Calculated properties

Compound  System  Theory  Remark  Result
oxygen vacancy near the a-Al<sub>2</sub>O<sub>3</sub>/a-InGaZn<sub>4</sub>O<sub>7</sub> interface  a-Al<sub>2</sub>O<sub>3</sub> side, 0.7 Å from interface 1, local coordination 2 Al + 1 Zn  DFT-HSE06  one site in one model; one charge is only metastable; includes a wider rearrangement of the stack; not converged with the cell's size; a lower structure may be missing; this method missed its lab check  transition level above valence band of amorphous InGaZn4O7 (+2/+1) 3.93 eV; transition level below conduction band of amorphous InGaZn4O7 (+2/+1) -1.46 eV; transition level above valence band of amorphous Al2O3 (+2/+1) 3.83 eV; transition level below conduction band of amorphous Al2O3 (+2/+1) 1.61 eV; transition level above valence band of amorphous InGaZn4O7 (+2/0) 3.21 eV; transition level below conduction band of amorphous InGaZn4O7 (+2/0) -0.73 eV
V_O–H complex near the a-HfO<sub>2</sub>/a-InGaZn<sub>4</sub>O<sub>7</sub> interface  distance from interface 1 into the amorphous InGaZn<sub>4</sub>O<sub>7</sub>: 1.8 Å  HISS  one site in one model; the glass itself may hold the carrier; the passivant doesn't stay bonded at the defect; includes a wider rearrangement of the stack; the same calculation in HSE06 missed its lab check  transition level above valence band of amorphous InGaZn4O7 (+3/+1) 3.36 eV